trigonal Cs$_{3}$O$_{6}$RbSe$_{2}$ (P-3m1, trigonal) / r2SCAN+rVV10 / bulk modulus: 27 GPa
P63/mmc ZrNi3(10-10) on Fm-3m PbSe(111), fit 2 / r2SCAN+rVV10 / shortest distance across: 2.34 Å / interface dipole: 0.374 eV
interface of InSb with In$_{0.875}$Al$_{0.125}$Sb on InAs$_{0.1875}$Sb$_{0.8125}$(001) / HSE06+SOC / electron barrier from the first layer into the second: 0.133 eV / hole barrier from the first layer into the second: 0.0789 eV / theoretical first layer's gap: 0.102 eV / theoretical second layer's gap: 0.313 eV
Pnma LaFeO$_{3}$(110)/R-3 NaBiO$_{3}$(0001) stack / r2SCAN+rVV10 / work of separation: 0.925 J/m² / shortest distance across: 2.25 Å / interface dipole: 0.100 eV
C2/m Ca$_{3}$V$_{2}$O$_{8}$(201)/I-42d CuInS$_{2}$(103) stack / r2SCAN+rVV10 / work of separation: 1.12 J/m² / shortest distance across: 2.17 Å / interface dipole: -1.13 eV
F-43m Li$_{2}$AgSb(110)/P2$_{1}$/c La$_{2}$SiO$_{5}$(010) stack / r2SCAN+rVV10 / work of separation: 1.15 J/m² / shortest distance across: 1.90 Å / interface dipole: 0.960 eV
andalusite-structured Al$_{2}$SiO$_{5}$(101)/Au(111) interface / r2SCAN+rVV10 with HSE06 band edges / electron barrier: 2.81 eV
Fm-3m SrSe(100) covered by P6$_{3}$mc CdSe(10-10) / r2SCAN+rVV10 with HSE06 band edges / valence offset (film less substrate): 0.239 eV / conduction offset (film less substrate): -1.24 eV
C2/m BiSe2(10-1) on P-3m1 CaZn2P2(0001) / r2SCAN+rVV10 with HSE06 band edges / valence offset (film less substrate): -0.893 eV / conduction offset (film less substrate): -1.45 eV
Pm-3m YB$_{6}$(111)/P6$_{3}$/mmc Na$_{3}$P(10-10) stack / r2SCAN+rVV10 / shortest distance across: 2.03 Å / interface dipole: 2.48 eV
monoclinic FeGaMn$_{4}$ (C2/m, monoclinic) / r2SCAN meta-GGA / formation energy: -0.1 eV/atom
I4/mcm SrS$_{2}$(100)/Pmc2$_{1}$ AlGaN$_{2}$(110) [wurtzite (10-10)] stack / r2SCAN+rVV10 / work of separation: 1.02 J/m² / shortest distance across: 1.76 Å / interface dipole: -0.245 eV